rock-salt caesium chloride (under 1 GPa pressure) was studied in HSE06@PBE, where its computed minimum direct band gap equals 6.399 eV. Measurements on CsCl (Pm-3m) at ambient pressure find a band gap of 8.3 eV.